{"formula": "orthorhombic W2MgO6(210) surface", "sg": "Pmn21, #31", "xc": "r²SCAN+U+rVV10", "surface energy σ [J/m2]": 1.06}
{"formula": "Ca3Bi2O", "sg": "Cmcm", "case": "(110) surface", "xc": "r2SCAN", "surface energy σ [J/m2]": 0.55}
{"formula": "tetragonal SnZn2SiAs4(101) surface", "sg": "I-4, #82", "xc": "r²SCAN+rVV10", "surface energy σ [J/m2]": 0.87}
{"formula": "MnRh2O4", "sg": "Fd-3m", "case": "(211) surface", "xc": "r²SCAN+U", "remark": "may be polar", "surface energy σ [J/m2]": 1.76}